1. low-density a-InGaZnO4 model with ρ = 5.24 g·cm⁻³, Zn atom (bonded to 4 O; 2.71 Å from the defect) at an O vacancy holding one H (charge +1; as H on metal; the missing O was bonded to 1 In, 1 Ga and 1 Zn; nearest metals Zn at 1.9 Å, In at 2.2 Å, Zn at 2.7 Å, Ga at 2.9 Å and In at 3.2 Å): DFT (r2SCAN) (remark: not checked against measurements; a learned potential made the glass; without the cell's charged background, about 0.2 eV higher per unit of positive charge; with the core hole its sign may differ) initial-state Zn 1s binding-energy shift (relative to its element's mean in the defect-free film) 0.28 eV, initial-state Zn 1s binding-energy shift (relative to the same atom without the defect) 0.23 eV